First-principles data

At the DFT (PBEsol) level, MoNiSi2 in Cm (remark: without LO-TO splitting) shows a highest-frequency Γ mode without LO–TO splitting of 442 cm⁻¹.
According to HSE06 hybrid DFT, hexagonal WC in P-6m2 (+1.6% uniaxial strain along [0001]) (remark: without LO-TO splitting) has a highest-frequency Γ mode without LO–TO splitting of 633 cm⁻¹.
At the r2SCAN meta-GGA level, the V-Ni-Ga compound VNi$_2$Ga in Fm$\bar{3}$m (remark: without LO-TO splitting) shows a highest-frequency Γ mode without LO–TO splitting of 228 cm⁻¹.
At the PET-OMat-S (machine-learned potential) level, zinc hexafluorostannate in R$\bar{3}$ (remark: without LO-TO splitting) shows a highest-frequency Γ mode without LO–TO splitting of 582 cm⁻¹.